Crystal, Case, Method, Remark, Result
gaseous Ta(NMe2)4, name: tetrakis(dimethylamido)tantalum, ωB97M-V//ωB97X-D3(BJ), the ion is at best metastable, Ta 5d share of the extra electron's orbital in the relaxed anion 68 %; Ta 6s share of the extra electron's orbital in the relaxed anion 28 %; root-mean-square radius of the extra electron's orbital in the relaxed anion 1.8 Å
gaseous TaCl4(NHMe), name: tetrachloro(methylamido)tantalum, ωB97M-V//ωB97X-D3(BJ), -, Ta 5d share of the extra electron's orbital in the relaxed anion 73 %; Cl 3p share of the extra electron's orbital in the relaxed anion 16 %; share of the extra electron's orbital in the relaxed anion that lies outside the free atoms' occupied shells 6 %; root-mean-square radius of the extra electron's orbital in the relaxed anion 1.7 Å
gaseous TaCl3Br2, name: dibromotrichlorotantalum, ωB97M-V//ωB97X-D3(BJ), -, Ta 5d share of the extra electron's orbital in the relaxed anion 68 %; Br 4p share of the extra electron's orbital in the relaxed anion 15 %; Cl 3p share of the extra electron's orbital in the relaxed anion 11 %; share of the extra electron's orbital in the relaxed anion that lies outside the free atoms' occupied shells 6 %; root-mean-square radius of the extra electron's orbital in the relaxed anion 1.8 Å
gaseous TaPhF4, name: tetrafluoro(phenyl)tantalum, ωB97M-V//ωB97X-D3(BJ), -, Ta 5d share of the extra electron's orbital in the relaxed anion 52 %; C 2p share of the extra electron's orbital in the relaxed anion 31 %; F 2p share of the extra electron's orbital in the relaxed anion 10 %; share of the extra electron's orbital in the relaxed anion that lies outside the free atoms' occupied shells 7 %; root-mean-square radius of the extra electron's orbital in the relaxed anion 2.2 Å
gaseous TaHCl2, name: dichlorohydridotantalum, ωB97M-V//ωB97X-D3(BJ), a ground state's spin is unsure, Ta 5d share of the extra electron's orbital in the relaxed anion 83 %; Cl 3p share of the extra electron's orbital in the relaxed anion 12 %; share of the extra electron's orbital in the relaxed anion that lies outside the free atoms' occupied shells 5 %; root-mean-square radius of the extra electron's orbital in the relaxed anion 1.5 Å
gaseous TaF2(OH), name: difluoro(hydroxo)tantalum, ωB97M-V//ωB97X-D3(BJ), -, Ta 5d share of the extra electron's orbital in the relaxed anion 82 %; Ta 6s share of the extra electron's orbital in the relaxed anion 6 %; share of the extra electron's orbital in the relaxed anion that lies outside the free atoms' occupied shells 5 %; root-mean-square radius of the extra electron's orbital in the relaxed anion 1.5 Å
gaseous Ta(NEt)I3, name: (ethylimido)triiodotantalum, ωB97M-V//ωB97X-D3(BJ), -, Ta 5d share of the extra electron's orbital in the relaxed anion 69 %; I 5p share of the extra electron's orbital in the relaxed anion 22 %; share of the extra electron's orbital in the relaxed anion that lies outside the free atoms' occupied shells 6 %; root-mean-square radius of the extra electron's orbital in the relaxed anion 1.9 Å
gaseous TaHF4, name: tetrafluorohydridotantalum, ωB97M-V//ωB97X-D3(BJ), -, Ta 5d share of the extra electron's orbital in the relaxed anion 71 %; F 2p share of the extra electron's orbital in the relaxed anion 12 %; Ta 6s share of the extra electron's orbital in the relaxed anion 8 %; share of the extra electron's orbital in the relaxed anion that lies outside the free atoms' occupied shells 6 %; root-mean-square radius of the extra electron's orbital in the relaxed anion 1.5 Å
gaseous TaCl2(NH2), name: amidodichlorotantalum, ωB97M-V//ωB97X-D3(BJ), a ground state's spin is unsure, Ta 5d share of the extra electron's orbital in the relaxed anion 54 %; Ta 6s share of the extra electron's orbital in the relaxed anion 39 %; share of the extra electron's orbital in the relaxed anion that lies outside the free atoms' occupied shells 5 %; root-mean-square radius of the extra electron's orbital in the relaxed anion 2.1 Å
gaseous TaCl4(OiPr), name: tetrachloro(isopropoxo)tantalum, ωB97M-V//ωB97X-D3(BJ), -, Ta 5d share of the extra electron's orbital in the relaxed anion 69 %; Cl 3p share of the extra electron's orbital in the relaxed anion 24 %; share of the extra electron's orbital in the relaxed anion that lies outside the free atoms' occupied shells 8 %; root-mean-square radius of the extra electron's orbital in the relaxed anion 1.7 Å
gaseous TaCl4(NC4H8), name: tetrachloro(pyrrolidino)tantalum, ωB97M-V//ωB97X-D3(BJ), -, Ta 5d share of the extra electron's orbital in the relaxed anion 74 %; Cl 3p share of the extra electron's orbital in the relaxed anion 17 %; share of the extra electron's orbital in the relaxed anion that lies outside the free atoms' occupied shells 6 %; root-mean-square radius of the extra electron's orbital in the relaxed anion 1.7 Å
gaseous TaF, name: tantalum monofluoride, ωB97M-V//ωB97X-D3(BJ), -, Ta 5d share of the extra electron's orbital in the relaxed anion 79 %; F 2p share of the extra electron's orbital in the relaxed anion 4 %; share of the extra electron's orbital in the relaxed anion that lies outside the free atoms' occupied shells 17 %; root-mean-square radius of the extra electron's orbital in the relaxed anion 1.7 Å